Calculated properties

According to RPBE, a N3≡Ga• dangling bond near the SiO2/GaN polar-face interfaces (0.7 Å into the GaN from interface 1, the Ga face, (0001), of GaN against SiO2, total charge 0, reaction: among the atoms of Ga-H + HF, a step that breaks Ga-H and F-H and forms Ga-F, Ga-H and H-H) (remark: one path at one site in one model; an end point may not be fully relaxed; the path dips below its start; the path dips below its end; not checked against measurements) has a reaction energy (final less initial state) of 0.16 eV.
According to optB88-vdW//rev-vdW-DF2, scission of Al(CH3)Cl2* into AlCl2* and CH3* on Al-terminated ZrAl3 (110) in the D0₂₃ (ZrAl3-type) structure (remark: this method puts whole depositions too far uphill) has a reaction energy (each species adsorbed separately) of 0.34 eV.
At the rev-vdW-DF2 level, subsurface interstitial H under the Pd(111) surface (the most weakly bound atom of an adsorbed layer of 10.1 H atoms/nm² (6 per cell), with the others left on the surface, most stable site 2.15 to 4.3 Å deep) shows a largest displacement of a host atom (in the cell, from all its H atoms together) of 0.10 Å and a strain energy of the host lattice (in the cell, from all its H atoms together) of 0.11 eV.
At the HSE06 on r2SCAN geometries level, an O atom (bonded to 1 Ga and 3 Zn at 1.90 to 2.02 Å) in non-crystalline In–Ga–Zn oxide with [In]:[Ga]:[Zn] = 2:1:3 (melt-quench model no. 5, without defects) (remark: such values missed their lab check; a learned potential made the glass; the sign means little, as η is near 1) shows a quadrupole coupling C_Q of ¹⁷O of -2.13 MHz.
At the harmonic transition-state theory on rev-vdW-DF2 level, the reaction SiH3Cl* → SiH3* + Cl* on Si-terminated IrSi(011) (axes b < a < c) precovered with 19.1 Ir per nm² (1.57 nm² cell) (remark: this method missed its lab check on clean surfaces' barriers; it may split as it lands; the path may rise further; only an estimate, as no saddle converged; may be too fast, as any rise to the separated fragments isn't counted; a reactant or product has no intact minimum; further bonds break past the saddle) shows a log10 of the forward rate constant in s⁻¹ (200 °C) of 10.0, a log10 of the forward rate constant in s⁻¹ (300 °C) of 10.3 and a log10 of the forward rate constant in s⁻¹ (400 °C) of 10.5.
According to DFT (PBEsol), tetragonal (P42/nmc) Hf0.5Zr0.5O2 with Ba on 6.25% of the cation sites and compensating vacancies on 3.12% of the O sites (clamped to the polar phase's (001) plane at 0% biaxial strain, in its own lowest orientation, one quasi-random Hf15Zr15Ba2O62 cell) (remark: not checked against measurements; the tetragonal cell is distorted, and is tetragonal only on average) has a shortest edge of the pseudocubic cell of 5.033 Å, a middle edge of the pseudocubic cell of 5.114 Å and a longest edge of the pseudocubic cell of 5.286 Å.
According to rev-vdW-DF2//r2SCAN+rVV10, the etch step *Zn + *SH + HF(g) + HF(g) → *Zn-F + HF(g) + H2S(g) (HF turning SH into H2S, with a second HF as the proton's relay) on zinc-blende ZnS(110), with one H2S for each top Zn, a third of them split into SH and H (1.22 nm² cell) (remark: not checked against measurements; a lower path may exist; the products lie above the transition state; the reference surface relaxed to a lower form; the saddle covers only part of the step) has an activation barrier (from the adsorbed state) of 0.74 eV and a transition-state energy (relative to the separated reactants) of -0.17 eV.
At the PBE0-D3(BJ)//ωB97X-D3(BJ) level, the vapor-phase exchange reaction of SiH(CH3)2(N(CH3)2) with BH3 producing SiH2(CH3)(N(CH3)2) and BH2CH3 (remark: not checked against measurements) shows an activation enthalpy at 298 K (from separated reactants, singlet path) of 18.4 kJ/mol.
At the DFT (r2SCAN) level, an O vacancy near the interface of SiO2 on Si(110) (3.4 Å into the amorphous SiO2 from interface 2, at a site bonded to 2 Si) (remark: one site in one model; a metastable level in HSE06; the carrier is trapped on other atoms nearby; its rebonding leaves an atom further out short of a bond; the same calculation in HSE06 missed its lab check) shows a transition level above valence band of Si (+2/+1) of 0.19 eV.
According to ωB97M-V/SMD//B3LYP-D4, the third transition state in the aqueous cleavage of the Si-Si bond of Si(OH)3-Si(OH)3 (a cluster model of silicon) by OH⁻ (3 further explicit waters, etchant at 1 mol/L, associative path; at this point: 2 H transfers) has an intrinsic atomic orbital charge on the central Si of 1.92 e and an intrinsic atomic orbital charge on the leaving Si of 1.18 e.
According to DFT (r2SCAN), an O atom (bonded to 1 Ga and 2 Zn; to 1 Ga and 3 Zn without the defect; 2.89 Å from the defect) at an O vacancy holding one H (charge +1; as H on metal; the missing O was bonded to 3 Ga; nearest metals Ga at 1.8 Å, Ga at 1.9 Å, Ga at 2.5 Å, Zn at 3.4 Å and Zn at 3.6 Å) in amorphous Ga-Zn oxide (Ga:Zn = 1:2) (remark: not checked against measurements; a learned potential made the glass; includes a lasting rearrangement of the glass; without the cell's charged background, about 0.2 eV higher per unit of positive charge; with the core hole its sign may differ) has an initial-state O 1s binding-energy shift (relative to its element's mean in the defect-free film) of -0.08 eV and an initial-state O 1s binding-energy shift (relative to the same atom without the defect) of -0.10 eV.
At the DFT (r2SCAN) level, an O atom (bonded to 1 In, 1 Ga and 1 Zn; 4.00 Å from the defect) at interstitial H (charge +1; as a hydroxyl; nearest metals Zn at 2.2 Å, Zn at 2.6 Å, Ga at 2.7 Å, Ga at 2.8 Å and In at 2.9 Å) in non-crystalline In–Ga–Zn oxide with [In]:[Ga]:[Zn] = 1:2:1 (remark: not checked against measurements; a learned potential made the glass; without the cell's charged background, about 0.2 eV higher per unit of positive charge; with the core hole its sign may differ) shows an initial-state O 1s binding-energy shift (relative to its element's mean in the defect-free film) of -0.34 eV and an initial-state O 1s binding-energy shift (relative to the same atom without the defect) of -0.07 eV.
According to harmonic transition-state theory on optB88-vdW//rev-vdW-DF2, the reaction HCOOH* → HCO* + OH* on Rh(111) precovered with 1.3 (Cp) per nm² (1.57 nm² cell) (remark: the same calculation in rev-vdW-DF2 missed its lab check on clean surfaces' barriers) has a log10 of the forward rate constant in s⁻¹ (200 °C) of 9.4, a log10 of the forward rate constant in s⁻¹ (300 °C) of 9.8, a log10 of the forward rate constant in s⁻¹ (400 °C) of 10.1 and a log10 of the backward rate constant in s⁻¹ (300 °C, per site at unit coverages) of 8.7.
At the r2SCAN+rVV10//rev-vdW-DF2 level, CH3CH2OH* → CH3CHOH* + H* on Ir(111) precovered with 2.9 CH2CHCH2/nm² (periodic surface cell of 1.03 square nanometres) (remark: the same calculation in rev-vdW-DF2 missed its lab check on clean surfaces' barriers; it binds differently on the clean surface) shows an energy of the transition state less that on the clean surface, both relative to the gas of 0.48 eV.
At the PBEsol on HSE06 geometries level, the Cl–Sc complex (Cl_C–Sc_Si) in 4H-SiC [P63mc] (4H polytype, charge +1, spin 1/2, on the quasi-cubic site of C and the quasi-cubic site of Si, about Cs symmetry, nucleus: Si with 4 C at 1.87 to 1.90 Å, 3.15 Å from the atom with the most spin, mean of 2 alike) (remark: the isotropic part lacks core polarization) shows an isotropic ²⁹Si hyperfine coupling a of -31.0 MHz and an axial ²⁹Si hyperfine coupling b (A∥ = a + 2b) of -1.39 MHz.
At the r2SCAN+rVV10 level, a polar tetragonal (P4mm) PbTiO3(001) slab between the (001) faces of two short-circuited iron electrodes (17 cation planes with TiO2 terminal layers, bcc Fe electrodes taking the film's in-plane lattice constant, abrupt single-domain, planes numbered in the polarization direction) (remark: not checked against measurements) shows a mean cation Bader charge in cation plane 13 of 2.28 e, a mean cation Bader charge in cation plane 14 of 1.43 e, a mean cation Bader charge in cation plane 15 of 2.27 e, a mean cation Bader charge in cation plane 16 of 1.43 e and a mean cation Bader charge in cation plane 17 of 1.88 e.
At the DFT (r2SCAN) level, Ca on Y's site next to Si on Y's site in cubic Y2O3 [Ia-3] (charge 0, C1 symmetry, local vibrational mode: the 3rd highest of 4, mainly a stretch of O-Si) (remark: its lab check passed, but had no case like this) shows a harmonic wavenumber of 759 cm-1, a harmonic wavenumber (³⁰Si in place of ²⁸Si at the defect's Si) of 750 cm-1 and a harmonic wavenumber (¹⁸O in place of ¹⁶O at an O 1.69 Å from the defect's Si) of 744 cm-1.
According to HSE06 (partly with r2SCAN force constants) + T-matrix and Boltzmann transport, Bi on the Si site in beta-Si3N4 (q = -1, Bi relaxed off-site to a vacancy–interstitial-like geometry, no electron–phonon scattering, isotropic average) (remark: the same calculation in r2SCAN missed its lab check on dopants that give free carriers; the defect's scattering is probably a little low; this method makes the pure crystal's conductivity far too high) has a lattice thermal conductivity at 300 K (1e17 defects/cm³) of 202 W/(m K), a lattice thermal conductivity at 300 K (1e18 defects/cm³) of 189 W/(m K), a lattice thermal conductivity at 300 K (1e19 defects/cm³) of 136 W/(m K) and a lattice thermal conductivity at 300 K (1e20 defects/cm³) of 50.5 W/(m K).
According to rev-vdW-DF2, a single fluorine adatom supported on monolayer ZrS2 in the 1T phase (remark: not checked against measurements) has an adsorption energy from the free atom (negative if bound) of -2.996 eV.
According to r2SCAN+rVV10 on r2SCAN geometries, the recoil ejection of O from the surface of initially bare cubic TaN(100), then modified (added O: 10.4 per nm²) (kick along the outward normal to the O atom, which has 2 O-Ta bonds to the surface and is outermost, 0.77 nm² cell at 0 K) (remark: not checked against measurements) has a frozen-atom removal energy (to take neutral O far away with every atom frozen) of 8.86 eV.
According to HSE06-D3(BJ)//r2SCAN+rVV10, the ligand transfer F* + BCl3 → Cl* + BFCl2, which hands Cl to a top Ga atom (originally bonded to 3 F and 2 O) on fluorinated β-Ga2O3(010), with 11.6 F per nm² (1.37 nm² cell) (remark: not checked against measurements; the ligand ends on another atom; the surface is metastable, as it has a lower form) has a reaction energy (from the separated reactants to the separated products) of -0.99 eV.
According to HSE06 (partly with r2SCAN force constants) + T-matrix and Boltzmann transport, As on the O site in monoclinic HfO2 [P21/c] (threefold-coordinated O site, charge state +5, As relaxed off-site into an interstitial–vacancy-like configuration, free-carrier scattering neglected, defect concentration 1×10²⁰ cm⁻³, directionally averaged) (remark: the same calculation in r2SCAN missed its lab check on dopants that give free carriers; the defect's scattering is probably a little low; the host's anharmonic force constants fit less well than usual) has a lattice thermal conductivity at 200 K of 11.5 W/(m K), a lattice thermal conductivity at 400 K of 6.88 W/(m K) and a lattice thermal conductivity at 600 K of 5.12 W/(m K).
According to HSE06 on r2SCAN geometries, an O atom (bonded to 2 Ga and 1 Zn at 1.84 to 1.97 Å) in amorphous Ga-Zn-O with Ga:Zn = 1:1 (melt-quench model no. 6, without defects) (remark: such values missed their lab check; a learned potential made the glass; the sign means little, as η is near 1) has a quadrupole coupling C_Q of ¹⁷O of 3.96 MHz.
At the DFT (r2SCAN) level, the C–Te complex (C_Si–Te_Si) in diamond cubic Si (total magnetic moment 1 μB for q = +1 and 0 μB for q = 0) (remark: such barriers missed their lab check, and real ones can be far lower) shows a Marcus capture barrier (electron capture at charge +1) of 0.42 eV, a classical capture barrier from the configuration-coordinate curves (hole capture at charge 0) of 0.12 eV and a Marcus capture barrier (hole capture at charge 0) of 0.10 eV.
According to RPBE//r2SCAN+rVV10, the reaction Zn-O-H* + Sn(NMe2)4 → Zn-O-Sn(NMe2)3* + HNMe2 (next cycle's ligand exchange; following O-H* + ZnMe2 → O-ZnMe* + CH4 and then O-ZnMe* + H2O → O-Zn(OH)* + CH4; the grafted Zn is bonded to one O and one OH of the surface) on α-cristobalite SiO2(101) with 4.9 single silanols per nm² (1.63 nm² cell) (remark: not checked against measurements) has an adsorption energy before reaction (negative if bound) of -0.20 eV, a reaction energy (from the separated reactants to the separated products) of -0.72 eV, a reaction energy (from the separated reactants to the separated products, at the best site found) of -0.71 eV, a reaction energy (from the separated reactants to the adsorbed products, before desorption) of -0.57 eV and a desorption energy of the gaseous product of -0.15 eV.
According to DFT (r2SCAN), Fe on Mo's site in MoN [Pnma] (remark: not checked against measurements; the perfect host can distort, which makes this less sure) has a solution energy (against bulk Fe and bulk Mo) of 1.02 eV.
At the DFT (r2SCAN) level, the N–N complex (N_O–N_O) in anatase (TiO2) (charge +2, Ci but nearly C2h symmetry, atom: one of the defect's two N, with 1 N and 3 Ti as neighbours) shows an on-site force constant (stiffest axis, with all other atoms held) of 63.7 eV/Å², an on-site force constant (middle axis, with all other atoms held) of 22.1 eV/Å² and an on-site force constant (softest axis, with all other atoms held) of 4.59 eV/Å².
According to hybrid DFT (HSE06), the Ti–vacancy complex (Ti_Mg–Vac_O) in rock salt MgO (charge 0, spin 1, about C4v symmetry, nucleus: Ti with 5 O at 2.14 to 2.27 Å, part of the defect and with the most spin) (remark: transition-metal guests' couplings missed their lab check; much of the isotropic part may be the PAW potential's error; the orbital term is left out, and may be large) has a principal ⁴⁷Ti hyperfine value (smallest in size) of 9.48 MHz, a principal ⁴⁷Ti hyperfine value (middle in size) of 31.5 MHz, a principal ⁴⁷Ti hyperfine value (largest in size) of 31.5 MHz and a core-polarization part of the isotropic ⁴⁷Ti hyperfine coupling of 46.5 MHz.
According to transition-state theory with Eckart tunneling on r2SCAN-D4//ωB97X-D3(BJ), Ir(CH2CHCH2)(CO)2 + H2O → IrH(CH2CHCH2)(OH)(CO)2 (gas phase, oxidative addition) (remark: the same calculation in ωB97M-V missed its lab check on rates; may be far slower at low pressure) has a log10 of the rate constant in cm³ molecule⁻¹ s⁻¹ (100 °C, high-pressure limit) of -30.4, a log10 of the rate constant in cm³ molecule⁻¹ s⁻¹ (200 °C, high-pressure limit) of -26.9, a log10 of the rate constant in cm³ molecule⁻¹ s⁻¹ (300 °C, high-pressure limit) of -24.5 and a log10 of the rate constant in cm³ molecule⁻¹ s⁻¹ (400 °C, high-pressure limit) of -22.8.
At the ωB97M-V/SMD//B3LYP-D4 level, the second TS of F⁻-induced Si–Ge bond scission in aqueous SiF3-Ge(GeH3)3 (a molecular model of SiGe) (3 further explicit waters, etchant at 1 mol/L, associative path; at this point: Si-O forms) shows a Si-Ge Wiberg bond order (bond to the leaving group) of 0.82, an intrinsic atomic orbital charge on the central Si of 1.75 e, an intrinsic atomic orbital charge on the leaving Ge of -0.21 e and a Si-O Wiberg bond order (forming bond) of 0.11.
According to r2SCAN on HSE06 geometries, the As–O complex (As_Ga–O_As) in zinc blende GaAs (charge 0, spin 1/2, about C3v symmetry, nucleus: As with 3 As at 2.49 Å, part of the defect and with the most spin) (remark: this charge is never the stable one; the cell is far too small for this state) has a quadrupole coupling eQVzz/h of ⁷⁵As of -134 MHz and a net spin on the atom (in its Voronoi cell) of 0.076 electrons.
At the PBEsol + Landauer transport level, the Σ75 (7-51)[11-2] symmetric tilt grain boundary in rock-salt HfN (remark: the same calculation in r2SCAN missed its lab check on pure metals' clean boundaries) shows a specific resistance of 1.21 fΩ m², a mean electron reflection probability of 58.3 % and a Landauer conductance per area of 0.4826 ×10¹⁵ S/m².